Simulation summary

HSE06 on r²SCAN geometries predicts that a Zn atom (bonded to 4 O; 3.03 Å from the defect) at interstitial H (charge -1; as H on metal; nearest metals In at 2.0 Å, In at 2.0 Å, In at 2.3 Å, Zn at 3.0 Å and Zn at 3.0 Å) in In-Ga-Zn oxide (amorphous, 4:2:3 metal atomic ratio) (remark: such values missed their lab check; a learned potential made the glass; usually not the lowest form at this charge; includes a lasting rearrangement of the glass) has a quadrupole coupling C_Q of ⁶⁷Zn of 27.5 MHz.
HSE06 on r²SCAN geometries predicts that a Zn atom (bonded to 4 O; 3.44 Å from the defect) at an O vacancy (charge 0; the missing O was bonded to 1 In, 1 Ga and 1 Zn; nearest metals Ga at 1.5 Å, Zn at 1.8 Å, In at 1.8 Å, In at 3.4 Å and Zn at 3.4 Å) in melt-quenched amorphous InGaZnO4 (quench rate 3 K/ps) (remark: such values missed their lab check; a learned potential made the glass; the sign means little, as η is near 1) has a quadrupole coupling C_Q of ⁶⁷Zn of 20.7 MHz.
LAK on r²SCAN geometries gives a Zn atom (bonded to 4 O; 3.68 Å from the defect) at interstitial H (charge -1; as H on metal; nearest metals Zn at 1.7 Å, In at 1.8 Å, Zn at 2.6 Å, Ga at 3.2 Å and Zn at 3.2 Å) in amorphous In-Ga-Zn oxide (In:Ga:Zn = 1:1:4) (remark: such values missed their lab check; a learned potential made the glass; usually not the lowest form at this charge) a quadrupole coupling C_Q of ⁶⁷Zn of 12.6 MHz.
LAK on r²SCAN geometries gives a Zn atom (bonded to 4 O at 1.94 to 2.12 Å) in In-Ga-Zn oxide (amorphous, 2:2:1 metal atomic ratio) (defect-free, quenched sample 2) (remark: such values missed their lab check; a learned potential made the glass) a quadrupole coupling C_Q of ⁶⁷Zn of -17.9 MHz.
LAK on r²SCAN geometries gives a Zn atom (bonded to 4 O; 3.31 Å from the defect) at interstitial H (charge -1; as H on metal; nearest metals In at 1.8 Å, In at 2.5 Å, In at 2.9 Å, Zn at 3.3 Å and Zn at 3.5 Å) in In-Ga-Zn oxide (amorphous, 4:1:1 metal atomic ratio) (remark: such values missed their lab check; a learned potential made the glass; usually not the lowest form at this charge; includes a lasting rearrangement of the glass) a quadrupole coupling C_Q of ⁶⁷Zn of 33.1 MHz.
HSE06 on r²SCAN geometries gives a Zn atom (bonded to 4 O; 2.47 Å from the defect) at interstitial H (charge +1; as a hydroxyl; nearest metals Zn at 2.5 Å, Zn at 2.5 Å, In at 2.7 Å, Ga at 2.9 Å and Zn at 3.0 Å) in In-Ga-Zn oxide (amorphous, 1:3:6 metal atomic ratio) (remark: such values missed their lab check; a learned potential made the glass; the structure isn't a minimum in HSE06; the sign means little, as η is near 1) a quadrupole coupling C_Q of ⁶⁷Zn of -26.9 MHz.
LAK on r²SCAN geometries predicts that a Zn atom (bonded to 4 O; 2.56 Å from the defect) at an O vacancy holding two H (charge +2; as one H on metal and a hydroxyl; the missing O was bonded to 3 In; nearest metals In at 2.1 Å, In at 2.2 Å, In at 2.9 Å, Zn at 3.5 Å and In at 3.6 Å) in indium zinc oxide (amorphous, 1 In per 5 Zn) (remark: such values missed their lab check; a learned potential made the glass) has a quadrupole coupling C_Q of ⁶⁷Zn of 13.2 MHz.
DFT-r2SCAN gives a Zn atom (bonded to 4 O; 3.42 Å from the defect) at interstitial H (charge -1; as H on metal; nearest metals Ga at 1.6 Å, Zn at 1.8 Å, Zn at 2.8 Å, Ga at 2.9 Å and Ga at 2.9 Å) in gallium zinc oxide (amorphous, 1 Ga per 2 Zn) (remark: such values missed their lab check; a learned potential made the glass; usually not the lowest form at this charge) a quadrupole coupling C_Q of ⁶⁷Zn of -16.2 MHz and a field-gradient asymmetry η of 0.72.